Computed values

formula	symmetry	case	functional	remark	result
Zn3In intermetallic	#194	-	PET-OMat-S (machine-learned potential)	-	volume 18.4 Å³/atom
Pb2BiSbSe5	Cm	on the lattice of Sn2BiSbSe5	r2SCAN meta-GGA	without LO-TO splitting	highest zone-center phonon frequency 182 cm-1
ScBiO2I2	#99	-	SevenNet-l3i5+D3(BJ) (machine-learned potential)	-	formation energy -1.92 eV/atom
Sn2GeSiO8	#12	-	DFT-LDA	-	formation energy -2.20 eV/atom